Calculated properties

Crystal	Space group	System	Method	Remark	Result
hydroxylated monoclinic ZrO2(-111) surface (4.5 bridging OH/nm²)	-	C atom (in C4H11N2Zr; bonded to 2 H, N and Zr, and to Zr of the surface) of the adsorbed product of the step O-Zr(NMe2)3* → O-Zr(NMe2)(NMeCH2)* + HNMe2 (earlier: Zr(NMe2)4 binds at O-H and loses NMe2 as HNMe2), adsorbate coverage of 0.75 per nm²	PBEsol ΔSCF on r2SCAN+rVV10 geometries	its lab check passed, but had no case like this; the product may have lower forms	C 1s binding energy (referenced to the vacuum level of the adsorbate-free surface, calibrated to one measured line) 288.65 eV
SiHCl3* → SiHCl2* + Cl* on the Si-terminated NiSi2(111) surface with 7.8 CO/nm² preadsorbed	-	surface cell area 1.15 nm²	rev-vdW-DF2	the layer has a lower arrangement that the search missed; the surface itself rearranges; counts from the reactant's rearranged layer; the top may be too high, as its layer is in a higher form than the reactant's; the layer is metastable; the barrier may be too low, as DFT didn't follow the whole path	length of the breaking Si-Cl bond in the transition state 2.75 Å; rigid-slab imaginary frequency at the first-order saddle point, given as a positive number 173 cm⁻¹; net Bader charge of the adsorbate at the transition state -0.55 e; change in forward activation energy on including zero-point energy -0.07 eV
HfS2 (P-3m1) with Br replacing 1.04% of the S atoms, i.e. 3.1×10²⁰ Br atoms per cm³	-	layered crystal in bulk form, neutral dopant superlattice, r2SCAN+rVV10 cell parameters of the undoped host, SOC excluded	r2SCAN on r2SCAN+rVV10 geometries	not checked against measurements	E_F − E_C (undoped host with the same number of electrons in jellium) 0.075 eV
aqueous cleavage of the Si-O bond of SiF-O at a bridgehead of the cage Si(OSiH2O)3SiH (a cluster model of SiO2) by F⁻	-	3 extra explicit H2O, [etchant] = 1 M, associative pathway	ωB97M-V/SMD//B3LYP-D4	this method missed its lab check	gas-phase electronic energy term in the Gibbs free energy barrier ΔG‡ at 25 °C -100.1 kJ/mol; ΔΔG‡_solv (continuum model, 25 °C) 73.1 kJ/mol; ΔZPVE term in ΔG‡ (25 °C) 13.2 kJ/mol; thermal enthalpy component of the free energy barrier at 25 °C -4.0 kJ/mol; entropy correction (-TΔS) to the Gibbs activation energy at 25 °C 66.7 kJ/mol
one Ca atom on free-standing pristine monolayer InSe	-	-	rev-vdW-DF2 on r2SCAN+rVV10 geometries	the same calculation in r2SCAN+rVV10 missed its lab check; may not be converged; a lower state that displaces an atom of the sheet isn't counted	E_b at the lowest-energy site, relative to the free atom (positive = bound) 1.65 eV
W(110)–amorphous HfO2–W(110) junction with O added at an areal density of 6.2 nm⁻²	-	Hf atom (bonded to 6 O at 2.05 to 2.42 Å and 1 N at 2.10 Å; bonded to the added N; 3.0 Å into the amorphous HfO2 from the electrode's outer plane) at N on O's site (1.3 Å outside the electrode's outer plane) in a stack	LAK ΔSCF on r2SCAN geometries	atoms' shifts narrowly missed their lab check; one small model of the interface; the stack has a lower, rebuilt form; without the defect, a final state screened by an electron from the metal, up to 1 eV under the poorly screened one; a final state screened by an electron from the metal, up to 1 eV under the poorly screened one; the frozen core made Hf's shifts 21% too large in test molecules	XPS binding-energy shift of Hf 4f from the same atom's defect-free value -0.34 eV
the gas-phase protolysis Pt(CH3)3Cp + HI → Pt(CH3)3I + CpH	-	-	ωB97X-D3(BJ)	-	Pt-I bond length in the first product (bond formed by the reaction) 2.60 Å; Mayer's bond order for the new platinum-iodine bond in the first-listed product 0.80; q_Hirshfeld(Pt) in product 1 0.46 e; H-C distance (new bond, second product) 1.11 Å; Mayer bond order (MBO) of the newly formed H–C bond in the second product 0.92
third transition state in the aqueous cleavage of the Si-H bond of SiH(SiH3)F-H (a cluster model of silicon) by OH⁻	-	3 further explicit waters, etchant at 1 mol/L, associative path; at this point: H transfer	B3LYP-D4/C-PCM	-	r(Si–H_leaving) 3.331 Å; imag. freq. (abs. value) 636 cm⁻¹
clean α-Al2O3(0001) surface	-	C atom (bonded to O and Co; C-O 1.14 Å, C-Co 1.78 Å; one of 3 alike) of intact adsorbed dicobalt hexacarbonyl tert-butylacetylene, adsorbate coverage of 0.73 per nm²	r2SCAN+rVV10	a bond of the surface opens	vertical position with respect to the top non-H surface atom prior to adsorption 5.1 Å
amorphous SiO2 with 4.1 F per nm²	-	etch step (*O)3SiF + HF(g) → (*O)2SiF2 + *OH (HF breaking the Si-O back bond), at the Si that starts bonded to F at 1.56, O at 1.61, O at 1.62 and O at 1.64 Å, whose 1.64 Å bond breaks, 1.45 nm² cell	HSE06-D3(BJ)//r2SCAN+rVV10 with a CCSD(T) cluster correction	not checked against measurements; one patch of a glass that a learned potential made; one site of one small amorphous model; the surface is metastable, as it has a lower form	initial-state adsorption energy E_ad (negative for binding) -0.24 eV; ΔE_rxn from isolated reactants to product -1.17 eV
wurtzite AlN	P63mc	N vacancy paired with an Y dopant on an Al site, charge +2, spin 1/2, about Cs symmetry, nucleus: Al with 3 N at 1.82 to 1.85 Å, with the most spin, mean of 2 alike	PBEsol on HSE06 geometries	the isotropic part lacks core polarization	isotropic ²⁷Al HFCC 76.0 MHz; axial part b of the aluminum-27 hyperfine interaction (A∥ = A_iso + 2b) 14.0 MHz
Sc–O bond scission in ScCl2(H2O)-OSc(OH)2(H2O), a molecular model of Sc2O3, via acidic hydrolysis with H3O⁺ in water	-	3 more waters included explicitly, 1 mol dm⁻³ etchant, proceeds by hydrolysis	ωB97M-V/SMD//B3LYP-D4	this method missed its lab check; the metal has fewer neighbors than in many solids, so may react far more easily than its film; the metal may hold too few waters; ωB97M-V's barriers on metals are below measured ones; forms with a further bridge, which can be much lower, were left out	ΔG‡(25 °C, largest rise from reactants or any earlier minimum) 59.2 kJ/mol; log10 of the pseudo-first-order Eyring rate constant per bond in s⁻¹ at 25 °C and 1 mol/L etchant 2.4
TiAlN2	I41/amd	added In atom, an ordered alloy, having taken the site of one Ti, which it pushed off	DFT (r2SCAN)	-	In Bader charge 1.73 e; magnetic moment on the In atom 0.01 μ_B; trace of the relaxation volume tensor 29.8 Å3; nearest In–N separation 2.15 Å
adsorbate-free Co(0001)	-	surface Co atom (bonded to 9 Co, and to Hf of the adsorbate; 0.2 Å below the adsorbate-free surface's top heavy atom) beside intact adsorbed HfBr4, adsorbate coverage of 1.19 per nm²	PBEsol ΔSCF on r2SCAN+rVV10 geometries	its lab check passed, but had no case like this; about the mean of a spin-split line	Co 2p3/2 core-level shift with respect to the substrate line 0.08 eV
Si2H6 on chlorine-terminated monoclinic HfO2(-111) with terminal and bridging Cl densities of 2.3 and 6.9 per nm²	-	adsorbed without dissociation, 0.76/nm²	r2SCAN+rVV10	-	d_min(Si_ads···Cl_surf), nonbonded 3.69 Å; largest Si-Si bond length change upon adsorption 0.003 Å; largest adsorption-induced change in Si-H bond length 0.002 Å
A-type La2O3	-	Cr dopant on a La site, charge -1, spin 2, about C1 symmetry, nucleus: La with 7 O at 2.34 to 2.77 Å, 4.03 Å from the atom with the most spin	r2SCAN on HSE06 geometries	hardly checked against measurements for such a metal; the isotropic part lacks core polarization	¹³⁹La Fermi contact hyperfine coupling 1.76 MHz; b(¹³⁹La) (A∥ = a_iso + 2b) 0.27 MHz
a bilayer of WSSe (Se-W-S from the bottom) on WSSe (S-W-Se from the bottom) sliding from AbA BcB to AbA CaC stacking	-	at -4% biaxial strain, sites lettered from the bottom, anions in capitals	rev-vdW-DF2	not checked against measurements; sensitive to the choice of valence shells	shear domain wall energy γ_DW from the Frenkel-Kontorova model 0.989 eV/nm; line energy of a tensile domain wall in the Frenkel-Kontorova model 1.548 eV/nm; tensile domain wall thickness in the FK model 8.10 nm
bare cubic TaN(100), distorted	-	In atom (in Cl2In; bonded to 2 Cl, and to Ta of the surface) of reacted InCl3 (split into Cl2In (on Ta) and Cl (on Ta)), coverage 0.65 per nm²	RPBE ΔSCF on r2SCAN+rVV10 geometries	not checked against measurements; the thin slab distorts; the surface is metastable, as it has a lower form; the slab is probably too thin, so it may be 0.4 eV off; other products may be lower	XPS chemical shift of In 3d5/2 vs. In bonded to 3 Cl in InCl3(g) (adsorbate-free surface work function added) -5.58 eV
an As vacancy near the interface of Al2O3 on Ga-terminated GaAs(001)	-	1.7 Å into the GaAs from interface 1, the upper cation-terminated (001) face of GaAs against Al2O3, at a site bonded to 4 Ga	hybrid DFT (HSE06)	one site in one model	net spin magnetic moment in charge state -1 0.00 μ_B; shortest Ga-Ga distance across the vacancy in charge state -1 2.54 Å
interstitial oxygen near the interface between amorphous La2O3 and the underlying amorphous SiO2	-	within amorphous La2O3, 1.8 Å off interface 1, attached to 4 La in charge state q = +2, to 4 La in charge state q = -2	hybrid DFT (HSE06)	one site in one model; a metastable level; includes a wider rearrangement of the stack; the defect moves or rebonds away from this site; not converged with the cell's size; this method missed its lab check	ε(0/-1) − E_VBM, a-La2O3 2.47 eV; depth of the (0/-1) defect level below the conduction band edge of amorphous La2O3 2.25 eV; ε(0/-1) − E_VBM, a-SiO2 4.55 eV; depth of the (0/-1) defect level below the conduction band edge of amorphous SiO2 2.92 eV; ε(-1/-2) − E_VBM, a-La2O3 1.12 eV; depth of the (-1/-2) defect level below the conduction band edge of amorphous La2O3 3.61 eV
amorphous In-Ga-Zn oxide (In:Ga:Zn = 1:4:1)	-	Ga atom (with a share of the trapped electrons; neighbours O at 1.88, 1.90, 2.05 and 2.14 Å; nearest metal Ga at 2.44 Å; 3.93 Å from the defect) at an O vacancy holding one H (charge -1; as H on metal; the missing O was bonded to 1 In, 2 Ga and 1 Zn; nearest metals Ga at 1.7 Å, Zn at 2.1 Å, In at 2.3 Å, Ga at 2.6 Å and Ga at 3.4 Å)	HSE06 on r2SCAN geometries	such values missed their lab check; a learned potential made the glass; metals trap two of the electrons, and in HSE06 such forms are almost never as stable as charge +1; includes a lasting rearrangement of the glass	nuclear quadrupole coupling constant C_Q of ⁷¹Ga -27.1 MHz; quadrupolar asymmetry 0.46
bare Al(111)	-	ordered monolayer of the phosphonic acid C11H25O4P (R-PO(OH)2 → RPO3H* + ½ H2, R = 11-hydroxyundecyl), 4.84 molecules per nm², 1 per cell	BEEF-vdW on rev-vdW-DF2 geometries	this kind of calculation missed its lab check; such changes were mostly too negative; a thicker slab binds a little more weakly; its size may be too small, as electrons can leak through the layer	work function difference (coated minus uncoated) -2.21 eV
OH-covered bixbyite In2O3(111), bridging OH site density 3.4 per nm²	-	reaction OH* + tBuOH → OtBu* + H2O (surface group's replacement), 1.78 nm² surface cell	RPBE//r2SCAN+rVV10	not checked against measurements	pre-reaction adsorption energy, negative when bound -0.18 eV
(001)-oriented anatase TiO2 after surface hydroxylation (4.7 × 10¹⁴ terminal OH groups/cm²)	-	surface Ti atom (bonded to 6 O; 1.5 Å below the adsorbate-free surface's top heavy atom) beside intact adsorbed Si(nPr)Cl3, adsorbate coverage of 0.78 per nm²	r2SCAN on r2SCAN+rVV10 geometries	the real surface's full reconstruction is left out; less sure, as electrons probably drifted into a level that the hole pulls down	Bader charge on core-ionised Ti, counting the hole's positive charge 2.14 e